- LaLuCu₂Ni₂ (P3̄m1): LDA theoretical band gap 0.00 eV
- Ag2ZnSiSSe3 (Cm): PBEsol Voigt–Reuss–Hill shear modulus 19.01 GPa, isotropic Young's modulus in the Voigt–Reuss–Hill (VRH) scheme 51.82 GPa, polycrystalline Poisson's ratio ν (Hill average) 0.363, longitudinal sound velocity v_l (polycrystalline) 4.087 km s⁻¹, shear sound speed (polycrystalline) 1.893 km s⁻¹
- KNaLiAg₃P₂ (R3m): LDA (remark: doubtful) reflectivity R(λ = 589 nm) 39.96 %, 589 nm extinction coefficient 1.674
- ordered Ba₀.₂₅Sr₀.₇₅O (Cmmm): HSE12 theoretical band gap 4.62 eV
- wolframite InTaO₄: r2SCAN theoretical band gap 4.21 eV
- As₂S₂Se (R3m), -1% equibiaxial strain in (0001): HSE06+D3 theoretical direct gap E_g,dir 1.287 eV, energy relative to the unstrained structure 2.058 meV/atom, mean biaxial stress (tension positive) -1.571 GPa
- HfPt₇ (I4/mmm): LAK average DOS within approximately ±0.2 eV of the Fermi level 0.833 states/eV per atom
- GaTaO₄ (Imm2): PBEsol hole eff. mass (directional harmonic avg.) 2.410 mₑ, Voigt–Reuss–Hill shear modulus 85.73 GPa, isotropic Young's modulus in the Voigt–Reuss–Hill (VRH) scheme 226.8 GPa, largest normal-mode wavenumber at the simulation cell's Brillouin-zone center 871.1 cm⁻¹, E − E(Cmmm ordering) 35.12 meV/atom, polycrystalline Poisson's ratio ν (Hill average) 0.323